Calculated properties

1. gaseous VH(OEt)3⁺, triplet, rearranged, cation of: triethoxohydridovanadium: ωB97X-D3(BJ) Hirshfeld charge on the V atom 0.58 e, Hirshfeld spin population on the V atom 1.96